DFT results

amorphous SiO₂ surface with an OH density of 4.1 nm⁻², reaction O-[C4H12NSi]* + MoCl5 → O-MoCl4* + [C4H12NSi]Cl at a full inhibitor layer of bis(dimethylamino)dimethylsilane (bound by SiMe2(NMe2)2 + H* → SiC4H12N* + C2H7N; 2.1 per nm²), in-plane cell area 1.45 nm², pressure of the gas 10 Pa; transition-state theory on rev-vdW-DF2//r²SCAN+rVV10 (remark: not checked against measurements; one patch of a glass that a learned potential made; the slab has a lower form; with estimated vibrations); base-10 logarithm of the unimolecular rate constant from the adsorbed state in s⁻¹ at 400 °C: -7.2